Al3Ta in I4/mmm, Ta on Al's site paired with interstitial Al, lowest such form found, D022 structure by PBEsol + dilute-defect thermodynamics with r2SCAN vibrations (remark: not checked against measurements) => log10 c$_{eq}$ (per lattice site) at 400 °C, stoichiometric composition -36.2, log₁₀ of the thermal-equilibrium defect concentration per lattice site at 400 °C for an 0.2 at.% Al excess -42.7, log₁₀ of the thermal-equilibrium defect concentration per lattice site at 400 °C for an 0.2 at.% Ta excess -31.3